Formula & Space group & Theory & Remark & Alloy formation enthalpy from the Pmmm parent compounds Ru2CoNi and Fe2CoNi [meV atom⁻¹] \\
\hline
orthorhombic NiCoRuFe & Fmmm & BEEF-vdW & doubtful: it includes the strain energy of another functional's geometry & 22.97 \\